Calculated properties

neutral I atom interacting with a neutral Lu atom in vacuum, pair energy minus the sum of the isolated-atom energies, lowest state found | scalar-relativistic MP2 (remark: not checked against measurements) | two-body interaction energy at 1.2 Å separation 129.5 eV | two-body interaction energy at 1.3 Å separation 87.22 eV | two-body interaction energy at 1.4 Å separation 59.57 eV | two-body interaction energy at 1.5 Å separation 40.84 eV | two-body interaction energy at 1.6 Å separation 27.20 eV | two-body interaction energy at 1.8 Å separation 10.55 eV
Ta(NMe2)5 adsorbed on hydroxylated α-Al2O3(0001), with 15.3 bridging OH per nm², associative (non-dissociative) adsorption at 0.73 nm⁻² | r2SCAN+rVV10 | Bader charge on the adsorbate (net, positive for electron loss) 0.01 e | vacuum-level change caused by the adsorbate -0.10 eV